Simulation summary

[DFT-LDA] Sc2AgGa2 [P4/mbm], (100) surface, 10.1 Å film: electronic density of states near the Fermi level (within about 0.2 eV) = 0.979 states/eV per atom
[HISS] ScSbSe [#129]: electronic density of states near the Fermi level (within about 0.2 eV) = 0.334 states/eV per atom
[HISS] CsCl-type FeSi: electronic density of states near the Fermi level (within about 0.2 eV) = 0.064 states/eV per atom
[HSE06 hybrid DFT] CuAg9 [#123], (101) slab, 11.3 Å thick film: electronic density of states near the Fermi level (within about 0.2 eV) = 0.236 states/eV per atom
[DFT (PBEsol)] Hg2Ba [#74]: electronic density of states near the Fermi level (within about 0.2 eV) = 0.606 states/eV per atom
[GAM] Au5Ti3 [#123]: electronic density of states near the Fermi level (within about 0.2 eV) = 0.832 states/eV per atom, spin polarization near E_F = -4.48 %, largest single-site spin moment (m_max) = 0.672 μ_B
[DFT-LDA] W8Ta2Ti [#12], (100) slab, 15.6 Å thick film: electronic density of states near the Fermi level (within about 0.2 eV) = 0.739 states/eV per atom
[DFT (PBEsol)] Sn2AuCo3, slab model of the (10-10) surface, approximately 11 Å thick, indexed in the ordered unit cell, with In on the outermost Sn sites: electronic density of states near the Fermi level (within about 0.2 eV) = 1.079 states/eV per atom, spin polarization near E_F = -37.06 %, largest single-site spin moment (m_max) = 1.354 μ_B
[SG4] MgRu2Al3 [P4/mmm], (101) surface, 11.7 Å film: electronic density of states near the Fermi level (within about 0.2 eV) = 0.495 states/eV per atom
[DFT (PBEsol)] PdIr2Y4 [#166], (0001) slab, 15.6 Å thick film: electronic density of states near the Fermi level (within about 0.2 eV) = 0.579 states/eV per atom
[v2-sregTM] PdNi2Al3 [P4/mmm], (110) surface, 10.3 Å film: electronic density of states near the Fermi level (within about 0.2 eV) = 0.449 states/eV per atom
[BEEF-vdW] MoV6, slab model of the (100) surface, film thickness ~9 Å, {332}-oriented with respect to the parent cubic axes: electronic density of states near the Fermi level (within about 0.2 eV) = 1.377 states/eV per atom
[DFT (PBEsol)] WTaN2 [#36], (010) slab, 8.7 Å thick film: electronic density of states near the Fermi level (within about 0.2 eV) = 0.351 states/eV per atom
[DFT (PBEsol)] Hf2Ru [P4/mmm], (110) surface, 9.1 Å film: electronic density of states near the Fermi level (within about 0.2 eV) = 0.730 states/eV per atom
[r2SCAN+D3(BJ)+SOC] NbRu3Ge2 [P4/mmm], (110) surface, 6.3 Å film: electronic density of states near the Fermi level (within about 0.2 eV) = 0.460 states/eV per atom
[DFT (PBEsol)] Al2CuTi [#166], (11-20) slab, 4.2 Å thick film: electronic density of states near the Fermi level (within about 0.2 eV) = 0.903 states/eV per atom
[HSE06 hybrid DFT] Al4Co3 [#166], (10-11) slab, 6.8 Å thick film: electronic density of states near the Fermi level (within about 0.2 eV) = 0.265 states/eV per atom, spin polarization near E_F = 2.30 %, largest single-site spin moment (m_max) = 1.715 μ_B
[HISS] Ti2InN [P63/mmc]: electronic density of states near the Fermi level (within about 0.2 eV) = 0.388 states/eV per atom
[HSE06 hybrid DFT] Bi2InTi5 [#140], (101) slab, 12.0 Å thick film: electronic density of states near the Fermi level (within about 0.2 eV) = 0.643 states/eV per atom
[r2SCAN meta-GGA] Au3V [#194], (0001) slab, 9.2 Å thick film (remark: not the ground state): electronic density of states near the Fermi level (within about 0.2 eV) = 0.705 states/eV per atom, spin polarization near E_F = 48.34 %, largest single-site spin moment (m_max) = 2.610 μ_B
[r2SCAN meta-GGA] Au2Ag [Pnma], (100) surface, 5.8 Å film: electronic density of states near the Fermi level (within about 0.2 eV) = 0.281 states/eV per atom
[HSEsol] Nb4VC5 [C2/m]: electronic density of states near the Fermi level (within about 0.2 eV) = 0.301 states/eV per atom
[r2SCAN+rVV10] Sn2Te3 [#166]: electronic density of states near the Fermi level (within about 0.2 eV) = 0.478 states/eV per atom
[HISS] V3W5 [P4/mmm]: electronic density of states near the Fermi level (within about 0.2 eV) = 0.484 states/eV per atom